Simulation summary

| crystal | system | method | remark | result |
|---|---|---|---|---|
| reaction Ir(CH2CHCHCH2)(Cp)* + O* → Ir(CH2CHCCH2)(Cp)* + OH* on Ir(211) | - | rev-vdW-DF2 | this method missed its lab check; the barrier may be far too high, as the path may not begin at the reactant's lowest pose | barrier height from the separately adsorbed reactants 1.70 eV |
| reaction NiCl* + H* → Ni* + HCl* on Ni/Si-terminated NiSi(010) (axes b < a < c) | - | rev-vdW-DF2 | this method missed its lab check; the surface itself rearranges | barrier height from the separately adsorbed reactants 1.54 eV |
| reaction Ru(EtCp)(dmpd)* + O* → Ru(CH3C(CH2)CHC(CH2)CH2)(EtCp)* + OH* on Ru(10-15) | dmpd: 2,4-dimethylpentadienyl | optB88-vdW//rev-vdW-DF2 | the same calculation in rev-vdW-DF2 missed its lab check; the barrier may be far too high, as the path may not begin at the reactant's lowest pose | barrier height from the separately adsorbed reactants 2.04 eV |
| reaction Rh(EtCp)* + O* → Rh* + cyclo[C(CH2CH3)CH(O)CHCHCH]* on Rh(100) | - | optB88-vdW//rev-vdW-DF2 | the same calculation in rev-vdW-DF2 missed its lab check; the saddle is only one stage's, and another may be higher; DFT didn't follow the whole path | barrier height from the separately adsorbed reactants 1.79 eV |
| H₂* + Cl* → HCl* + H* over Mo(321) at an Cl precoverage of 7.2 per nm² | cell cross-section 1.11 nm^2 | optB88-vdW//rev-vdW-DF2 | the same calculation in rev-vdW-DF2 missed its lab check on clean surfaces' barriers; the barrier may be too high, as the path starts above the reactants' lowest state | barrier height from the separately adsorbed reactants 1.65 eV; reverse barrier referenced to the products adsorbed separately 0.59 eV |
| the reaction Co(iPr-amd)* + O* → Co* + CH3CH(CH3)NC(CH3)(O)NCH(CH3)CH3* on Co(0001) | iPr-amd: N,N'-diisopropylacetamidinate | RPBE//rev-vdW-DF2 | the path's real top is probably higher; only an estimate, as no saddle converged | barrier height from the separately adsorbed reactants 2.33 eV |
| surface step MoBr₄* + SiH₃* → MoBr₃* + SiH₃Br* at MoSi₂(110) in its tetragonal phase with mixed Mo/Si termination | - | r2SCAN+rVV10//rev-vdW-DF2 | the same calculation in rev-vdW-DF2 missed its lab check; the top lies below the separated reactants or products | barrier height from the separately adsorbed reactants 0.61 eV |
| ZrCpCl3* + AlI₃* → ZrCpCl2* + AlClI₃* on Al-terminated D0_23-ZrAl₃(110) | - | rev-vdW-DF2 | this method missed its lab check; the saddle has no imaginary mode on a rigid slab; the saddle is mainly another motion than the bond's breaking; further bonds break past the saddle; the top lies below the separated reactants or products | barrier height from the separately adsorbed reactants 0.38 eV |
| reaction Ni(tmeda)Cl* + Al(CH3)2Cl2* → Ni(tmeda)(CH3)Cl* + Al(CH3)Cl2* on Al-terminated NiAl(100) | tmeda: tetramethylethylenediamine | rev-vdW-DF2 | this method missed its lab check | barrier height from the separately adsorbed reactants 1.68 eV |
| reaction Ti(N(CH3)2)2Cl2* + SiH3* → Ti(N(CH3)2)2Cl* + SiH3Cl* on Si/Ti-terminated Ti5Si3(0001) | - | RPBE//rev-vdW-DF2 | the program warned about an electronic state; the barrier may be too low, as DFT didn't follow the whole path; the barrier may be far too high, as the path may not begin at the reactant's lowest pose | barrier height from the separately adsorbed reactants 0.97 eV |
| Langmuir–Hinshelwood step WBr₅* + AlH₂* → WBr₄* + AlH₂Br* on W(110) | - | RPBE//rev-vdW-DF2 | the path may rise further; a much lower path may exist; only an estimate, as no saddle converged; further bonds break past the saddle | barrier height from the separately adsorbed reactants 3.19 eV |
| reaction Cu(hfac)(vtms)* + H* → Cu(vtms)* + Hhfac* on Cu(111) | Hhfac: hexafluoroacetylacetone (enol), hfac: hexafluoroacetylacetonate, vtms: vinyltrimethylsilane, SiC5H12 | rev-vdW-DF2 | this method missed its lab check; the saddle is only one stage's, and another may be higher; DFT didn't follow the whole path | barrier height from the separately adsorbed reactants 0.88 eV |
| Ni(tmeda)Cl₂* + Al(CH₃)₃* → Ni(tmeda)Cl* + Al(CH₃)₃Cl* on Al-terminated Ni₂Al₃(101̄1) | tmeda: tetramethylethylenediamine | r2SCAN+rVV10//rev-vdW-DF2 | the same calculation in rev-vdW-DF2 missed its lab check; only an estimate, as no saddle converged | barrier height from the separately adsorbed reactants 1.00 eV |
| *Ta(CH₃O)₅(NH) + *H → *Ta(CH₃O)₄(NH) + *CH₃OH step over N-terminated ε-phase TaN(101̄1) | - | RPBE//rev-vdW-DF2 | a much lower path may exist; further bonds break past the saddle | barrier height from the separately adsorbed reactants 2.31 eV |
| reaction AlCl* + H* → Al* + HCl* on Al/Cu-terminated η2-CuAl(001) (axes b < c < a) | - | rev-vdW-DF2 | this method missed its lab check | barrier height from the separately adsorbed reactants 1.80 eV |
| the reaction MoBr4* + Si* → MoBr3* + SiBr* on Si-terminated Mo5Si3(110) | - | RPBE//rev-vdW-DF2 | only an estimate, as no saddle converged; the top lies below the separated reactants or products | barrier height from the separately adsorbed reactants -0.14 eV |
| reaction Ti(N(CH3)2)2Cl2* + H* → Ti(N(CH3)2)Cl2* + HN(CH3)2* on Al-terminated Al3Ti(110) precovered with 17.1 H per nm² | cell cross-section 1.4 nm^2 | rev-vdW-DF2 | this method missed its lab check on clean surfaces' barriers; the layer rearranges into a higher form than its reference, and a lower one may exist; the surface itself rearranges; the search may have missed a lower arrangement of the layer | barrier height from the separately adsorbed reactants 1.37 eV |
| reaction ScCp3* + H* → ScCp2* + CpH* on Al/Sc-terminated Al3Sc(111) precovered with 6.9 H per nm² | cell cross-section 2.03 nm^2 | r2SCAN+rVV10//rev-vdW-DF2 | the same calculation in rev-vdW-DF2 missed its lab check on clean surfaces' barriers; the surface itself rearranges; the search may have missed a lower arrangement of the layer; a lower path, on which other bonds change too, may exist; only an estimate, as no saddle converged | barrier height from the separately adsorbed reactants 2.20 eV |
| the reaction Si3H8* + Cl* → SiH3SiH2SiH2* + HCl* on Si/Ti-terminated C54-TiSi2(131) (axes a < b < c) | - | RPBE//rev-vdW-DF2 | close to its periodic image, so may depend on the cell's size; a reactant or product has no intact minimum | barrier height from the separately adsorbed reactants 2.21 eV |